At the DD-PBE0 level, interstitial H in non-crystalline In-Sn oxide of metal ratio In:Sn = 9:1 (remark: a learned potential made the glass; not checked against measurements; some of its traps are shallow in r2SCAN, and may ionise in a larger cell) shows a SD over samples of the (+1/-1) charge-transition level between the most stable sites of each charge of 0.06 eV.
According to HISS, an O vacancy in amorphous In-Ga-Zn oxide (In:Ga:Zn = 3:2:1) (remark: a learned potential made the glass; not checked against measurements) has a SD over samples of the (+2/0) charge-transition level between the most stable sites of each charge of 0.21 eV.